Q: What does HSE06 give for Os substituting for In (OsIn) in bixbyite indium(III) oxide in Ia-3 (charge +3, spin 1, on the In site with 6 O at a mean 2.19 Å, about C2 symmetry, nucleus: In with 6 O at 2.08 to 2.43 Å, 3.43 Å from the atom with the most spin, mean of 2 alike) (remark: the isotropic part lacks core polarization)?
A: The A_iso(¹¹⁵In) is 27.3 MHz and the b(¹¹⁵In) (A∥ = a + 2b) is 1.53 MHz.

Task: estimate the r2SCAN on HSE06 geometries result for the vacancy–Se complex (VIn–SeP) in indium phosphide (charge -1, spin 1/2, about Cs symmetry, nucleus: In with 4 P at 2.53 to 2.60 Å, 6.39 Å from the atom with the most spin, mean of 2 alike) (remark: the isotropic part lacks core polarization; in a test radical the isotropic part was over 25% off the all-electron value).
Answer: A_iso(¹¹⁵In) 32.1 MHz and b(¹¹⁵In) (A∥ = a + 2b) 4.27 MHz

Q: What does HSE06 give for Mn substituting for Ga (MnGa) in IGZO in P2/m (Ga and Zn ordered in rows, charge -1, spin 5/2, about Cs symmetry, nucleus: In with 6 O at 2.15 to 2.22 Å, 3.63 Å from the atom with the most spin, mean of 2 alike) (remark: the isotropic part lacks core polarization)?
A: The A_iso(¹¹⁵In) is 10.1 MHz and the b(¹¹⁵In) (A∥ = a + 2b) is 0.47 MHz.